DFT results

Ni substituting for Co at the sevenfold-coordinated CoSi2(001)/Si(001) interface, 2D concentration of 1.69×10¹⁴ atoms per cm²; r2SCAN (remark: an idealized interface; this method failed its lab check); shift of the electron barrier (doped less clean): -0.03 eV